Calculations on the (100) surface plane of SrCu2O3 (strontium copper oxide) [Cmmm] (d_slab = 5.9 Å) with DFT-PBEsol yield a surface energy σ of 1.0 J/m².

Calculations on Cd2PCl (11-20) [R3m] (d_slab = 6.5 Å) with WC (remark: doubtful: it includes the strain energy of another functional's geometry) yield a surface energy σ of 0.3 J/m².

Calculations on InAl3AsBi3 (010) [Cm] (d_slab = 8.9 Å) with DFT-PBEsol yield a surface energy σ of 0.4 J/m².

With DFT (LDA), we obtain for Ga3In2N2As3 (100) [Imm2] (d_slab = 3.9 Å) (remark: doubtful: it includes the strain energy of another functional's geometry) a surface energy σ of 0.6 J/m².

Calculations on the (11-20) surface plane of SrZnAlSi2 (strontium zinc aluminum silicide) [P3m1] (d_slab = 4.2 Å) with PBE+D4 yield a surface energy σ of 1.0 J/m².

Calculations on cubic indium nitride (110) (d_slab = 7.1 Å) with DFT (r2SCAN) yield a surface energy σ of 1.5 J/m².

Calculations on the (11-20) surface plane of RbLi2H3 (rubidium lithium hydride) [P-3m1] (d_slab = 8.3 Å) with DFT-PBE (remark: doubtful: the cells may differ in a second way, such as a distortion that only some of them made, so their differences needn't come from the stated change) yield a surface energy σ of -0.3 J/m².

Calculations on the (001) surface plane of NiAl (nickel monoaluminide) [P213] (d_slab = 11.6 Å) with DFT-PBE yield a surface energy σ of 1.8 J/m².

With RPBE, we obtain for W3Ge2Si4 (010) [C2/m] (d_slab = 6.9 Å) (remark: doubtful: it includes the strain energy of another functional's geometry) a surface energy σ of 1.9 J/m².

With DFT (r2SCAN), we obtain for the (100) surface plane of LaCo2B2 (lanthanum cobalt boride) [I4/mmm] (d_slab = 7.1 Å) (remark: doubtful: it includes the strain energy of another functional's geometry) a surface energy σ of 2.4 J/m².

With RPBE, we obtain for β-cobalt (111) (d_slab = 4.0 Å) (remark: doubtful: it includes the strain energy of another functional's geometry) a surface energy σ of 2.2 J/m². When Co (Fm-3m) is measured, the mean surface energy is 2.282 J/m² (high temperature, near melting point).

Calculations on the (100) surface plane of CoAuSi2 (cobalt gold silicide) [Pmn21] (d_slab = 3.5 Å) with PET-OMat-S (machine-learned potential) yield a surface energy σ of 1.0 J/m².

Calculations on the (110) surface plane of TiMoN (titanium molybdenum nitride) [I41md] (d_slab = 5.9 Å) with DFT-PBEsol yield a surface energy σ of 3.0 J/m².

Calculations on the (0001) surface of HgSn3 [P63/mmc] (8.2 Å film) with PET-OMAD-S (machine-learned potential) yield a surface energy σ of 0.3 J/m².

Calculations on the (11-20) surface plane of MgZnTe2 (magnesium zinc telluride) [P3m1] (d_slab = 6.7 Å) with PET-MAD-S 1.6 (machine-learned potential) yield a surface energy σ of 0.3 J/m².

Calculations on BiSbSeTe2 (010) [Cm] (d_slab = 6.4 Å) with LAK (remark: doubtful: it includes the strain energy of another functional's geometry) yield a surface energy σ of 0.3 J/m².

With SevenNet-0+D3(BJ) (machine-learned potential), we obtain for LiBGeO4 (100) [I-4] (d_slab = 4.5 Å) a surface energy σ of 1.4 J/m².

With DFT-PBEsol, we obtain for the (010) surface of Ge2N2O [Cmc21] (5.8 Å film) a surface energy σ of 1.6 J/m².

Calculations on the (11-20) surface of In5NP2As2 [R3m] (8.3 Å film) with DFT-PBE yield a surface energy σ of 0.4 J/m².

With DFT-PBE, we obtain for cubic boron arsenide (110) (d_slab = 15.3 Å) a surface energy σ of 1.5 J/m².

Calculations on intermetallic Li3YBi2 (10-10) [P-3m1] (d_slab = 12.1 Å) with PET-OMAD-S (machine-learned potential) yield a surface energy σ of 0.8 J/m².

With WC, we obtain for Cs4PF (100) [Pmn21] (d_slab = 11.4 Å) a surface energy σ of 0.3 J/m².

With PET-OMAD-S (machine-learned potential), we obtain for Zr2CAl MAX phase (10-10) (d_slab = 11.4 Å) a surface energy σ of 2.2 J/m².

Calculations on Si5C3 (010) [Cm] (d_slab = 8.0 Å) with PBE+D3(BJ) (remark: doubtful: it includes the strain energy of another functional's geometry) yield a surface energy σ of 1.3 J/m².